{"compound": "ZnO in the flat-layer P6_3/mmc-type hexagonal structure (planarity imposed), 25% of cation sites occupied by Cd", "system": "clamped to the wurtzite phase's (0001) plane at 0% biaxial strain, one quasi-random Zn36Cd12O48 cell", "method": "HSE06 on r²SCAN+rVV10 geometries", "remark": "this method missed its lab check", "theoretical band gap (counting any defect levels) [eV]": 2.3}
{"compound": "Hf0.5Zr0.5O2:Sr (Pca2₁, 6.25% cation-site substitution, 3.12% of O sites vacant for charge balance)", "system": "(001) film at +2% biaxial strain, one quasi-random Hf15Zr15Sr2O62 cell, lowest unconstrained path found for polarization reversal in 32 formula units", "method": "HSE06 on r²SCAN+rVV10 geometries", "theoretical band gap (at the transition state) [eV]": 5.3}
{"compound": "Mg-doped m-ZrO2 (space group P21/c), 3.12 cat.% Mg, with 1.56% compensating and 1.56% uncompensated vacancies on the O sites", "system": "stress-free, one quasi-random Zr31MgO62 cell", "method": "HSE06 hybrid DFT", "remark": "not checked against measurements", "theoretical band gap (counting any defect levels) [eV]": 2.4}
{"compound": "wz-ZnO:Na,Ga with 8.33% Na and 8.33% Ga as percentages of all cation sites", "system": "stress-free, one quasi-random Zn40Na4Ga4O48 cell, lowest unconstrained path found for polarization reversal in 48 formula units", "method": "HSE06 on r²SCAN+rVV10 geometries", "theoretical band gap (at the transition state) [eV]": 2.3}
{"compound": "Al/H co-substituted tetragonal Hf0.5Zr0.5O2 of space group P42/nmc, with Al on 3.12% of cation sites and H on 1.56% of anion sites", "system": "stress-free, one quasi-random Zr16Hf15AlO63H cell", "method": "HSE06 hybrid DFT", "remark": "not checked against measurements; the tetragonal cell is distorted, and is tetragonal only on average", "theoretical band gap (counting any defect levels) [eV]": 5.8}
{"compound": "polar Pca2₁ phase of HfO2 with 6.25 cat.% La and 6.25 cat.% V", "system": "stress-free, one quasi-random Hf28La2V2O64 cell", "method": "HSE06 hybrid DFT", "remark": "not checked against measurements", "theoretical band gap (counting any defect levels) [eV]": 3.5}
{"compound": "Cd-doped zinc-blende ZnS (50% of cations replaced)", "system": "stress-free, one quasi-random Zn24Cd24S48 cell", "method": "r2SCAN meta-GGA", "remark": "the same calculation in HSE06 missed its lab check", "theoretical band gap (counting any defect levels) [eV]": 2.0}
{"compound": "HfO2:Er (Pca2₁, 6.25% cation-site substitution, 1.56% of O sites vacant for charge balance)", "system": "(111) film at +2% biaxial strain, one quasi-random Hf30Er2O63 cell, lowest unconstrained path found for polarization reversal in 32 formula units", "method": "HSE06 on r²SCAN+rVV10 geometries", "remark": "the saddle is unconfirmed; 4f levels left out", "theoretical band gap (at the transition state) [eV]": 5.5}